First-principles data

* GaAl3N4 (Pmn21), wavelength: 193, thickness: 2000, diameter: 80, bias: 5, gap: HSE06, bands: semilocal: a photodiode's simulation (drift-diffusion, with HSE06's gap and AMSET on r2SCAN's bands) photodiode 3 dB bandwidth 14.37 GHz, photodiode quantum efficiency (QE) at 193 nm 100 %, bandwidth-efficiency product 14.37 GHz, saturation photocurrent density 1518.6 A/cm²
* In5As3P2 (R3m), wavelength: 850, thickness: 1500, diameter: 30, bias: 3, gap: HSE06, bands: hse06: a photodiode's simulation (drift-diffusion, with HSE06's gap and carriers and r2SCAN+rVV10's spectrum) photodiode 3 dB bandwidth 36.61 GHz, photodiode quantum efficiency (QE) at 850 nm 100 %, bandwidth-efficiency product 36.51 GHz, saturation photocurrent density 4420.3 A/cm²
* As2TeO8 (P21/c): a photodiode's simulation (drift-diffusion, with HSE06's gap and AMSET on r2SCAN's bands) photodiode 3 dB bandwidth 9.91 GHz, bandwidth-efficiency product 9.91 GHz, saturation photocurrent density 1082.8 A/cm², photodiode quantum efficiency (QE) at 266 nm 100 %
* cubic magnesium thioaluminate (Fd$\bar{3}$m, cubic), wavelength: 248, thickness: 2000, diameter: 50, bias: 3, gap: HSE06, bands: semilocal: a photodiode's simulation (drift-diffusion, with HSE06's gap and AMSET on r2SCAN's bands) photodiode 3 dB bandwidth 7.01 GHz, photodiode quantum efficiency (QE) at 248 nm 100 %, bandwidth-efficiency product 7.01 GHz, saturation photocurrent density 467.4 A/cm²
* BaGe2O5 (Cmce): a photodiode's simulation (drift-diffusion, with HSE06's gap and AMSET on r2SCAN's bands) photodiode 3 dB bandwidth 4.61 GHz, bandwidth-efficiency product 4.61 GHz, saturation photocurrent density 449.7 A/cm², photodiode quantum efficiency (QE) at 193 nm 100 %
* rhombohedral As2 Ca1 Ga2 Si2 (R$\bar{3}$m, rhombohedral), wavelength: 850, thickness: 1000, diameter: 20, bias: 1, gap: HSE06, bands: hse06: a photodiode's simulation (drift-diffusion, with HSE06's gap and carriers and r2SCAN+rVV10's spectrum) photodiode 3 dB bandwidth 22.71 GHz, photodiode quantum efficiency (QE) at 850 nm 54 %, bandwidth-efficiency product 12.22 GHz, saturation photocurrent density 2140.8 A/cm²
* monoclinic Ba1 Ca1 In1 O6 Sb1 (P2$_1$, monoclinic), wavelength: 266, thickness: 1200, diameter: 40, bias: 3, gap: HSE06, bands: semilocal: a photodiode's simulation (drift-diffusion, with HSE06's gap and AMSET on r2SCAN's bands) photodiode 3 dB bandwidth 8.41 GHz, photodiode quantum efficiency (QE) at 266 nm 100 %, bandwidth-efficiency product 8.41 GHz, saturation photocurrent density 1405.8 A/cm²
* α-tin selenide (Pnma, orthorhombic), wavelength: 580, thickness: 500, diameter: 5, bias: 0, gap: HSE06, bands: semilocal: a photodiode's simulation (drift-diffusion, with HSE06's gap and AMSET on r2SCAN's bands) photodiode 3 dB bandwidth 19.48 GHz, photodiode quantum efficiency (QE) at 580 nm 100 %, bandwidth-efficiency product 19.48 GHz, saturation photocurrent density 2647.9 A/cm²
* AlGeSe (R-3m): a photodiode's simulation (drift-diffusion, with HSE06's gap and carriers and r2SCAN+rVV10's spectrum) (remark: for evenly absorbed light, since the calculation absorbs none) photodiode 3 dB bandwidth 34.22 GHz, saturation photocurrent density 9997.5 A/cm²
* trigonal Ca1 O6 Sn1 W1 (P312, trigonal), wavelength: 193, thickness: 2000, diameter: 80, bias: 5, gap: HSE06, bands: semilocal: a photodiode's simulation (drift-diffusion, with HSE06's gap and AMSET on r2SCAN's bands) photodiode 3 dB bandwidth 1.47 GHz, photodiode quantum efficiency (QE) at 193 nm 100 %, bandwidth-efficiency product 1.47 GHz, saturation photocurrent density 182.4 A/cm²
* tetragonal Ba3 Bi2 O6 (I4/mmm, tetragonal): a photodiode's simulation (drift-diffusion, with HSE06's gap and AMSET on r2SCAN's bands) photodiode 3 dB bandwidth 6.74 GHz, bandwidth-efficiency product 6.37 GHz, saturation photocurrent density 5230.6 A/cm², photodiode quantum efficiency (QE) at 580 nm 95 %
* monoclinic Mg1 O5 Sn2 (C2/c, monoclinic): a photodiode's simulation (drift-diffusion, with HSE06's gap and AMSET on r2SCAN's bands) photodiode 3 dB bandwidth 19.13 GHz, bandwidth-efficiency product 19.10 GHz, saturation photocurrent density 2153.1 A/cm², photodiode quantum efficiency (QE) at 266 nm 100 %
* hexagonal Nb1 Rb1 S2 (P$\bar{6}$m2, hexagonal), wavelength: 850, thickness: 1500, diameter: 20, bias: 2, gap: HSE06, bands: hse06: a photodiode's simulation (drift-diffusion, with HSE06's gap and carriers and r2SCAN+rVV10's spectrum) photodiode 3 dB bandwidth 6.47 GHz, photodiode quantum efficiency (QE) at 850 nm 98 %, bandwidth-efficiency product 6.31 GHz, saturation photocurrent density 603.6 A/cm²
* PtSiS3 (C2/m), wavelength: 355, thickness: 2000, diameter: 50, bias: 3, gap: HSE06, bands: semilocal, electron mobility: 300: a photodiode's simulation (drift-diffusion from r2SCAN+rVV10 and HSE06, with an input set by hand) (remark: with an input set by hand) photodiode 3 dB bandwidth 9.66 GHz, photodiode quantum efficiency (QE) at 355 nm 100 %, bandwidth-efficiency product 9.66 GHz, saturation photocurrent density 388.8 A/cm²
* orthorhombic perovskite sodium magnesium hydride, wavelength: 193, thickness: 2000, diameter: 80, bias: 5, gap: HSE06, bands: semilocal: a photodiode's simulation (drift-diffusion, with HSE06's gap and AMSET on r2SCAN's bands) photodiode 3 dB bandwidth 5.47 GHz, photodiode quantum efficiency (QE) at 193 nm 100 %, bandwidth-efficiency product 5.47 GHz, saturation photocurrent density 441.2 A/cm²
* triclinic ordered GeSe$_{0.875}$S$_{0.125}$ (P$\bar{1}$, triclinic), wavelength: 670, thickness: 2500, diameter: 30, bias: 5, gap: HSE06, bands: semilocal, hole mobility: 60, shift: -0.2: a photodiode's simulation (drift-diffusion from r2SCAN+rVV10 and HSE06, with an input set by hand) (remark: with an input set by hand) photodiode 3 dB bandwidth 7.18 GHz, photodiode quantum efficiency (QE) at 670 nm 100 %, bandwidth-efficiency product 7.18 GHz, saturation photocurrent density 740.3 A/cm²
* orthorhombic Ba1 Li1 Se3 Y1 (Cmcm, orthorhombic): a photodiode's simulation (drift-diffusion, with HSE06's gap and AMSET on r2SCAN's bands) photodiode 3 dB bandwidth 1.77 GHz, bandwidth-efficiency product 1.77 GHz, saturation photocurrent density 155.6 A/cm², photodiode quantum efficiency (QE) at 355 nm 100 %
* tetragonal Al1 In1 Mg1 Te4 (I$\bar{4}$, tetragonal), wavelength: 430, thickness: 400, diameter: 20, bias: 0.8, gap: HSE06, bands: semilocal: a photodiode's simulation (drift-diffusion, with HSE06's gap and AMSET on r2SCAN's bands) photodiode 3 dB bandwidth 27.08 GHz, photodiode quantum efficiency (QE) at 430 nm 100 %, bandwidth-efficiency product 27.08 GHz, saturation photocurrent density 3221.0 A/cm²
* tetragonal B1 Bi1 F4 Zn2 (I$\bar{4}$, tetragonal), wavelength: 580, thickness: 600, diameter: 10, bias: 0.5, gap: HSE06, bands: semilocal: a photodiode's simulation (drift-diffusion, with HSE06's gap and AMSET on r2SCAN's bands) photodiode 3 dB bandwidth 6.46 GHz, photodiode quantum efficiency (QE) at 580 nm 98 %, bandwidth-efficiency product 6.34 GHz, saturation photocurrent density 106.6 A/cm²
* Al32O47 (C2), wavelength: 193, thickness: 2000, diameter: 50, bias: 3, gap: HSE06, bands: semilocal: a photodiode's simulation (drift-diffusion, with HSE06's gap and AMSET on r2SCAN's bands) photodiode 3 dB bandwidth 12.80 GHz, bandwidth-efficiency product 12.80 GHz, saturation photocurrent density 989.4 A/cm²
* rhombohedral Au1 Co1 O2 (R$\bar{3}$m, rhombohedral), wavelength: 530, thickness: 600, diameter: 10, bias: 0.5, gap: HSE06, bands: semilocal: a photodiode's simulation (drift-diffusion, with HSE06's gap and AMSET on r2SCAN+U's bands) photodiode 3 dB bandwidth 38.38 GHz, photodiode quantum efficiency (QE) at 530 nm 100 %, bandwidth-efficiency product 38.38 GHz, saturation photocurrent density 3267.5 A/cm²
* rhombohedral Ge8 S3 Tl4 (R$\bar{3}$m, rhombohedral), wavelength: 850, thickness: 1500, diameter: 20, bias: 2, gap: HSE06, bands: hse06: a photodiode's simulation (drift-diffusion, with HSE06's gap and carriers and r2SCAN+rVV10's spectrum) photodiode 3 dB bandwidth 13.97 GHz, photodiode quantum efficiency (QE) at 850 nm 100 %, bandwidth-efficiency product 13.93 GHz, saturation photocurrent density 1351.2 A/cm²
* monoclinic Ca1 P4 (P2$_1$/c, monoclinic), wavelength: 630, thickness: 600, diameter: 10, bias: 0.5, gap: HSE06, bands: semilocal: a photodiode's simulation (drift-diffusion, with HSE06's gap and AMSET on r2SCAN's bands) photodiode 3 dB bandwidth 6.15 GHz, photodiode quantum efficiency (QE) at 630 nm 61 %, bandwidth-efficiency product 3.77 GHz, saturation photocurrent density 1306.7 A/cm²
* CdSn2O5 (Cmcm), wavelength: 355, thickness: 2000, diameter: 50, bias: 3, gap: HSE06, bands: semilocal: a photodiode's simulation (drift-diffusion, with HSE06's gap and AMSET on r2SCAN's bands) photodiode 3 dB bandwidth 7.83 GHz, photodiode quantum efficiency (QE) at 355 nm 100 %, bandwidth-efficiency product 7.83 GHz, saturation photocurrent density 468.1 A/cm²
* Bi12SiO20 (I23), wavelength: 248, thickness: 2000, diameter: 50, bias: 3, gap: HSE06, bands: semilocal, permittivity: 56: a photodiode's simulation (drift-diffusion from r2SCAN and HSE06, with an input set by hand) (remark: with an input set by hand) photodiode 3 dB bandwidth 0.77 GHz, photodiode quantum efficiency (QE) at 248 nm 100 %, bandwidth-efficiency product 0.77 GHz, saturation photocurrent density 221.6 A/cm²
* monoclinic As4 Ru1 (P2$_1$/c, monoclinic), wavelength: 980, thickness: 1000, diameter: 20, bias: 1, gap: HSE06, bands: hse06: a photodiode's simulation (drift-diffusion, with HSE06's gap and carriers and r2SCAN+rVV10's spectrum) photodiode 3 dB bandwidth 13.88 GHz, photodiode quantum efficiency (QE) at 980 nm 100 %, bandwidth-efficiency product 13.87 GHz, saturation photocurrent density 1217.7 A/cm²
* Bi2MoO6 (Aea2): a photodiode's simulation (drift-diffusion, with HSE06's gap and AMSET on r2SCAN's bands) photodiode 3 dB bandwidth 0.34 GHz, bandwidth-efficiency product 0.34 GHz, saturation photocurrent density 95.2 A/cm², photodiode quantum efficiency (QE) at 248 nm 100 %
* InGeSe3 (R-3), wavelength: 470, thickness: 400, diameter: 20, bias: 0.8, gap: HSE06, bands: semilocal: a photodiode's simulation (drift-diffusion, with HSE06's gap and AMSET on r2SCAN's bands) photodiode 3 dB bandwidth 27.77 GHz, photodiode quantum efficiency (QE) at 470 nm 100 %, bandwidth-efficiency product 27.74 GHz, saturation photocurrent density 5774.3 A/cm²
* rock salt barium selenide, wavelength: 355, thickness: 2000, diameter: 80, bias: 5, gap: HSE06, bands: semilocal: a photodiode's simulation (drift-diffusion, with HSE06's gap and AMSET on r2SCAN's bands) photodiode 3 dB bandwidth 1.64 GHz, photodiode quantum efficiency (QE) at 355 nm 100 %, bandwidth-efficiency product 1.64 GHz, saturation photocurrent density 129.7 A/cm²
* wurtzite GaAs (P63mc), wavelength: 850, thickness: 600, diameter: 5, bias: 1.2, gap: HSE06, bands: hse06: a photodiode's simulation (drift-diffusion, with HSE06's gap and carriers and r2SCAN's spectrum) photodiode 3 dB bandwidth 90.04 GHz, photodiode quantum efficiency (QE) at 850 nm 60 %, bandwidth-efficiency product 54.30 GHz, saturation photocurrent density 33971.1 A/cm²
* PbSn5O12 (Cmmm), wavelength: 355, thickness: 2000, diameter: 50, bias: 3, gap: HSE06, bands: semilocal: a photodiode's simulation (drift-diffusion, with HSE06's gap and AMSET on r2SCAN's bands) photodiode 3 dB bandwidth 10.37 GHz, photodiode quantum efficiency (QE) at 355 nm 100 %, bandwidth-efficiency product 10.37 GHz, saturation photocurrent density 662.0 A/cm²
* orthorhombic ordered Sc$_{0.5}$Al$_{0.5}$N (Pmc2$_1$, orthorhombic): a photodiode's simulation (drift-diffusion, with HSE06's gap and AMSET on r2SCAN's bands) photodiode 3 dB bandwidth 1.90 GHz, bandwidth-efficiency product 1.90 GHz, saturation photocurrent density 167.9 A/cm², photodiode quantum efficiency (QE) at 193 nm 100 %